At the r2SCAN level, ordered Hf0.5Ti0.5Ru (P4/mmm, no. 123) shows a line resistivity at 8 nm linewidth and 300 K (square cross-section, r2SCAN) of 30.3 uOhm cm.
At the r2SCAN level, NiCuSn2 (P6_3/mmc, no. 194) shows a line resistivity at 8 nm linewidth and 300 K (square cross-section, r2SCAN) of 19.2 uOhm cm.
According to r2SCAN, ZrIn (P4/mmm, no. 123) has a line resistivity at 8 nm linewidth and 300 K (square cross-section, r2SCAN) of 19.5 uOhm cm.
According to r2SCAN, NiZn3 (I4/mmm) has a line resistivity at 8 nm linewidth and 300 K (square cross-section, r2SCAN) of 19.5 uOhm cm.
According to r2SCAN, CaHo3Ni4B16 (I-4m2, no. 119) has a line resistivity at 8 nm linewidth and 300 K (square cross-section, r2SCAN) of 68.6 uOhm cm.
At the r2SCAN level, L12 titanium trialuminide (Pm-3m, no. 221) shows a line resistivity at 8 nm linewidth and 300 K (square cross-section, r2SCAN) of 22.6 uOhm cm.
At the r2SCAN level, AuCu3-type YPt3 shows a line resistivity at 8 nm linewidth and 300 K (square cross-section, r2SCAN) of 25.9 uOhm cm.
At the r2SCAN level, TiTaB4 (P6/mmm, no. 191) shows a line resistivity at 8 nm linewidth and 300 K (square cross-section, r2SCAN) of 15.9 uOhm cm.
At the r2SCAN level, InPb (R-3m, no. 166) shows a line resistivity at 8 nm linewidth and 300 K (square cross-section, r2SCAN) of 32.8 uOhm cm.
At the r2SCAN level, AcNiGe3 (I4mm, no. 107) shows a line resistivity at 8 nm linewidth and 300 K (square cross-section, r2SCAN) of 24.8 uOhm cm.
According to r2SCAN, AcPdAu (P6_3/mmc, no. 194) has a line resistivity at 8 nm linewidth and 300 K (square cross-section, r2SCAN) of 38.6 uOhm cm.
At the r2SCAN level, tetratin triphosphide (Sn4P3) (R-3m, no. 166) shows a line resistivity at 8 nm linewidth and 300 K (square cross-section, r2SCAN) of 35.8 uOhm cm.